Calculated properties

| Crystal | Symmetry | System | Functional | Remark | Result |
|---|---|---|---|---|---|
| monoclinic hafnium oxide | P2_1/c, monoclinic | Lu_{Hf}–Lu_{Hf} pair, net spin 1 μB at charge -1 and 0 μB at charge -2, in a metastable form at charge -2 | DFT (r2SCAN) | one charge is never the lowest (negative U); the pair isn't bound at some charges; from an extrapolated curve; such values missed their lab check | Franck–Condon relaxation energy in charge state -1 after a vertical transition from charge state -2 0.42 eV; mean number of phonons emitted (Huang–Rhys factor) on relaxing in charge state -1 from the charge -2 geometry 12 |
| (10-14) surface of CoCl2 with one extra CoCl2 unit | - | reaction Co* + PEt3(g) → Co(PEt3)* at the added Co atom (originally bonded to 4 Cl), 1.49 nm² cell | r²SCAN+rVV10 | not checked against measurements | ligand uptake energy (negative = exothermic) -2.42 eV |
| a-InGaO (In:Ga = 3:1) | - | O atom (bonded to 2 In and 1 Ga; to 3 In and 1 Ga without the defect; 2.55 Å from the defect) at interstitial H (charge -1; as H on metal; nearest metals In at 1.8 Å, In at 2.0 Å, Ga at 2.9 Å, In at 3.1 Å and In at 3.3 Å) | DFT (r2SCAN) | such values missed their lab check; a learned potential made the glass; usually not the lowest form at this charge | ¹⁷O C_Q -2.93 MHz; EFG tensor asymmetry 0.55 |
| cubic BAs | F-43m | Be on B's site next to interstitial H, charge 0, Cs symmetry, local vibrational mode: the 2nd highest of 5, mainly a stretch of As-H | RPBE at r²SCAN's lattice | - | ω_harm (64-site cell, 1 k-point) 1127 cm⁻¹ |
| anatase titanium dioxide | I4_1/amd, tetragonal | point defect Mg_{Ti}, net spin 1 μB at charge -1 and 0 μB at charge -2 | DFT (r2SCAN) | one charge is never the lowest (negative U); from an extrapolated curve; such values missed their lab check | Franck–Condon relaxation energy in charge state -1 after a vertical transition from charge state -2 0.83 eV; mean number of phonons emitted (Huang–Rhys factor) on relaxing in charge state -1 from the charge -2 geometry 20 |
| the gas-phase protolysis SiH2I2 + CH3CH(CH3)OH → SiHI2OCH(CH3)2 + H2 | - | - | CCSD(T)//ωB97X-D3(BJ) | - | ΔrH(298 K) -106.5 kJ mol⁻¹ |
| a-InGaO (In:Ga = 1:5) | - | Ga atom (bonded to 5 O; to 4 O without the defect; 3.56 Å from the defect) at an O vacancy (charge +2; the missing O was bonded to 1 In and 2 Ga; nearest metals In at 2.3 Å, Ga at 2.5 Å, Ga at 2.9 Å, Ga at 3.1 Å and Ga at 3.3 Å) | LAK on r²SCAN geometries | such values missed their lab check; a learned potential made the glass; includes a lasting rearrangement of the glass | C_Q(⁷¹Ga) 17.7 MHz |
| gas-phase reaction IrCp(CO)(NCMe) → IrCp(CO) + MeCN | - | NCMe: acetonitrile | a collision-limit estimate on CCSD(T)//PBE0-D3(BJ) | not checked against measurements; a ground state's spin is unsure | log10 of the upper limit to the high-pressure-limit rate constant (s⁻¹) at 200 °C 0.6 |
| ferroelectric LiTaO3 | R3c | Re on Ta's site | hybrid DFT (HSE06) | - | closest rhenium–oxygen distance, charge state +2 1.78 Å; rhenium displacement from the lattice site in the +2 charge state 0.04 Å; closest rhenium–oxygen distance, charge state +1 1.78 Å; rhenium displacement from the lattice site in the +1 charge state 0.04 Å; closest rhenium–oxygen distance, charge state 0 1.88 Å; rhenium displacement from the lattice site in the 0 charge state 0.06 Å |
| surface reaction RhCl3* → RhCl2* + Cl* over MnP-structured RhSi(011), Si-terminated, axes b < a < c, with a preadsorbed H density of 15.2 per nm² | - | 1.58 nm² cell | r²SCAN+rVV10//rev-vdW-DF2 | the same calculation in rev-vdW-DF2 missed its lab check on clean surfaces' barriers; the saddle has no imaginary mode on a rigid slab | transition-state energy referenced to the vapour-phase reactant -3.00 eV; coverage-induced shift of the transition-state energy from its clean-surface value, both relative to the gas phase 1.51 eV |
| a regular O atom near the interface of HfO2 on Si(001) | - | 0.1 Å into the amorphous HfO2 from interface 2, the lower (001) face of Si against HfO2, total charge +1, reaction: H in a bond of the channel → H on the interface's O | HSE06 + transition-state theory with a kT/h prefactor | one path at one site in one model; an end point may not be fully relaxed; more than one step, with one saddle converged; not checked against measurements | log10 of the zero-point-energy-corrected forward reaction frequency in Hz (s⁻¹) at 125 °C -4.1; log10 of the zero-point-energy-corrected forward reaction frequency in Hz (s⁻¹) at 400 °C 3.1 |
| α-tellurium dioxide | P4_12_12, tetragonal | point defect Ir_{Te} | hybrid DFT (HSE06) | spin-orbit coupling matters here, and is left out; less sure for a partly filled d or f shell; the host's gap may be too narrow | (2+/+) defect level above the top of the valence band 0.67 eV; (2+/+) defect level below the bottom of the conduction band 3.53 eV; (+/0) defect level above the top of the valence band 1.30 eV; (+/0) defect level below the bottom of the conduction band 2.89 eV; (0/-) defect level above the top of the valence band 1.68 eV; (0/-) defect level below the bottom of the conduction band 2.52 eV |